Simulation summary

* wurtzite InAs (P63mc), +1% uniaxial strain along [0001]: rMS-RPBEl energy relative to the unstrained structure 0.846 meV per atom, applied uniaxial stress (σ > 0 for tension) 1.004 GPa
* CaMoN2 (Pmmn): PET-OMat-S (machine-learned potential) formation enthalpy -0.8 eV atom⁻¹